Simulation summary

α-PbO2-type SnO2 in Pbcn, Be substituting for Sn, 1 in 8; DD-RSH-CAM; calculated highest occupied to lowest unoccupied eigenvalue gap 3.675 eV; net magnetic moment of the simulation cell (spin only) 2 Bohr magnetons; largest single-site spin moment (m_max) 0.860 Bohr magnetons
LuScHfO5 in Cmc21, neutral O vacancy (site 1 of 5), 32-atom cell, from the pure elements; r2SCAN+rVV10; energy of formation 6.98 eV